{"formula": "amorphous Sn62Al25Ga8Zn5 oxide", "xc": "r2SCAN+rVV10", "remark": "a learned potential made the glass", "mass density (ρ) [g/cm^3]": 5.815, "tensile modulus [GPa]": 134, "average cation coordination": 5.47, "average nearest-neighbor bond length [angstrom]": 2.001, "formation energy relative to the pure elements [eV atom⁻¹]": -2.07}
{"formula": "amorphous Zr45Y22Al17Ba16 oxide", "xc": "r2SCAN+rVV10", "remark": "a learned potential made the glass", "mass density (ρ) [g/cm^3]": 5.089, "tensile modulus [GPa]": 107, "average cation coordination": 6.17, "average nearest-neighbor bond length [angstrom]": 2.263, "formation energy relative to the pure elements [eV atom⁻¹]": -3.58}
{"formula": "amorphous Zn33.1Ga13.5O53.4", "xc": "r2SCAN+rVV10", "remark": "a learned potential made the glass", "mass density (ρ) [g/cm^3]": 5.377, "tensile modulus [GPa]": 89.8, "average cation coordination": 4.18, "average nearest-neighbor bond length [angstrom]": 1.952, "formation energy relative to the pure elements [eV atom⁻¹]": -1.69}
{"formula": "amorphous germanium-antimony-selenium (23.5 at.% Ge, 24 at.% Sb and 52.5 at.% Se)", "xc": "a learned potential", "mass density (ρ) [g/cm^3]": 4.911, "number density [atoms/nm³]": 33.70, "mean coordination number": 2.856}
{"formula": "amorphous Sn19.3Hf7.9Al7.3O65.5", "xc": "r2SCAN+rVV10", "remark": "a learned potential made the glass", "mass density (ρ) [g/cm^3]": 6.675, "tensile modulus [GPa]": 133, "average cation coordination": 5.70, "average nearest-neighbor bond length [angstrom]": 2.029, "formation energy relative to the pure elements [eV atom⁻¹]": -2.47}
{"formula": "amorphous Sb36Ge31Se33", "xc": "r2SCAN+rVV10", "remark": "a learned potential made the glass", "mass density (ρ) [g/cm^3]": 5.348, "tensile modulus [GPa]": 31.7, "mean coordination number": 3.08, "average nearest-neighbor bond length [angstrom]": 2.628, "formation energy relative to the pure elements [eV atom⁻¹]": -0.0217}
{"formula": "amorphous IZO (In:Zn = 79:21)", "xc": "r2SCAN+rVV10", "remark": "a learned potential made the glass", "mass density (ρ) [g/cm^3]": 6.768, "tensile modulus [GPa]": 117, "average cation coordination": 5.39, "average nearest-neighbor bond length [angstrom]": 2.140, "formation energy relative to the pure elements [eV atom⁻¹]": -1.74}
{"formula": "amorphous gallium-germanium-tellurium-selenium (30 at.% Ga, 10 at.% Ge, 44 at.% Te and 16 at.% Se)", "xc": "r2SCAN+rVV10", "remark": "a learned potential made the glass", "mass density (ρ) [g/cm^3]": 5.198, "tensile modulus [GPa]": 29.1, "mean coordination number": 3.10, "average nearest-neighbor bond length [angstrom]": 2.611, "formation energy relative to the pure elements [eV atom⁻¹]": -0.284}
{"formula": "amorphous La18.2Si9.8Te8.4O63.6", "xc": "r2SCAN+rVV10", "remark": "a learned potential made the glass", "mass density (ρ) [g/cm^3]": 5.245, "tensile modulus [GPa]": 65.7, "average cation coordination": 5.58, "average nearest-neighbor bond length [angstrom]": 2.259, "formation energy relative to the pure elements [eV atom⁻¹]": -2.96}
{"formula": "amorphous cobalt-iron-zirconium-silicon (49 at.% Co, 24 at.% Fe, 15 at.% Zr and 12 at.% Si)", "xc": "r2SCAN", "remark": "a learned potential made the glass", "mass density (ρ) [g/cm^3]": 7.641, "mean coordination number": 12.5, "average nearest-neighbor bond length [angstrom]": 2.641, "formation energy relative to the pure elements [eV atom⁻¹]": -0.142}
{"formula": "amorphous tungsten-calcium-boron (53 at.% W, 32 at.% Ca and 15 at.% B)", "xc": "r2SCAN", "remark": "a learned potential made the glass", "mass density (ρ) [g/cm^3]": 7.996, "mean coordination number": 11.5, "average nearest-neighbor bond length [angstrom]": 3.055, "formation energy relative to the pure elements [eV atom⁻¹]": 0.394}
{"formula": "amorphous Al32.9Sc4.3Ta2O60.8", "xc": "r2SCAN+rVV10", "remark": "a learned potential made the glass", "mass density (ρ) [g/cm^3]": 3.681, "tensile modulus [GPa]": 151, "average cation coordination": 4.87, "average nearest-neighbor bond length [angstrom]": 1.865, "formation energy relative to the pure elements [eV atom⁻¹]": -3.27}
{"formula": "amorphous Si29.9La4.9O61.3N3.9", "xc": "r2SCAN+rVV10", "remark": "a learned potential made the glass", "mass density (ρ) [g/cm^3]": 2.912, "tensile modulus [GPa]": 70.1, "average cation coordination": 4.31, "average nearest-neighbor bond length [angstrom]": 1.807, "formation energy relative to the pure elements [eV atom⁻¹]": -2.94}
{"formula": "amorphous Si26La14O34.2N25.8", "xc": "r2SCAN+rVV10", "remark": "a learned potential made the glass", "mass density (ρ) [g/cm^3]": 4.345, "tensile modulus [GPa]": 105, "average cation coordination": 5.01, "average nearest-neighbor bond length [angstrom]": 2.099, "formation energy relative to the pure elements [eV atom⁻¹]": -2.43}
{"formula": "amorphous La30.4Al9.6O60", "xc": "r2SCAN+rVV10", "remark": "a learned potential made the glass", "mass density (ρ) [g/cm^3]": 5.744, "tensile modulus [GPa]": 84.4, "average cation coordination": 6.01, "average nearest-neighbor bond length [angstrom]": 2.354, "formation energy relative to the pure elements [eV atom⁻¹]": -3.60}
{"formula": "amorphous Ta16.9Ba6.2Ti5.5Zr3.9O67.4", "xc": "r2SCAN+rVV10", "remark": "a learned potential made the glass", "mass density (ρ) [g/cm^3]": 6.502, "tensile modulus [GPa]": 85.7, "average cation coordination": 6.28, "average nearest-neighbor bond length [angstrom]": 2.205, "formation energy relative to the pure elements [eV atom⁻¹]": -3.24}